Computed values

When CaMgSi(101) surface (Pnma) (top layer CaSi, then Ca, from the bulk band edges) is calculated with hybrid DFT (HSE06), the ionization energy is 2.94 eV. We ran r2SCAN with HSE06 band edges on a substitutional La impurity at the Sr site in Sr5CaAl2O8F2 (Fmm2) (Wyckoff 8d, x = 0.17, y = 0, z = 0.34) (remark: further charges may be stable) and found that its unpaired electrons (charge +1) is 0.00 and its unpaired electrons (charge 0) is 1. When antisite N on the Br sublattice in Li6NBr3 (Ibca) (Wyckoff position 8e at (0, 0.25, 0.14)) is calculated with r2SCAN with HSE06 band edges (remark: further charges may be stable), the unpaired electrons (charge 0) is 2, the unpaired electrons (charge -1) is 1 and the unpaired electrons (charge -2) is 0.00. We ran DFT (r2SCAN) on tetragonal WO3(100) surface (P4/ncc) (top layer half a plane of WO, then O, from the bulk band edges) and found that its ionization energy is 8.74 eV. We ran r2SCAN with HSE06 band edges on a substitutional F impurity at the Se site in Cu2HfSe3 (C2/m) (on the 4i (0.42, 0, 0.65) site) and found that its transition level above valence band (+1/0) is 1.21 eV and its transition level below conduction band (+1/0) is 0.06 eV. When interstitial H in Sr2GaGeN (P21/m) is calculated with hybrid DFT (HSE06) (remark: further charges may be stable), the transition level above valence band (+1/-1) is 0.47 eV and the transition level below conduction band (+1/-1) is 0.03 eV. When a substitutional Al impurity at the Si site in YSi3N5 (P2_12_12_1) (position 4a, x/a = 0.04, y/b = 0.96, z/c = 0.04) is calculated with r2SCAN with HSE06 band edges (remark: further charges may be stable), the zero phonon line (electron capture at charge 0) is 4.16 eV, the relaxation energy (electron capture at charge 0) is 0.82 eV, the mean phonon energy (electron capture at charge 0) is 67 meV, the lower bound on the Huang Rhys factor (electron capture at charge 0) is 12.3, the classical barrier to nonradiative capture (electron capture at charge 0) is 3.43 eV and the emission peak if radiative (electron capture at charge 0) is 3.35 eV. When KNdW2O8(11-1) surface (C2/m) (top layer O, then O, from the bulk band edges) is calculated with DFT (r2SCAN) (remark: 4f levels left out), the ionization energy is 7.42 eV.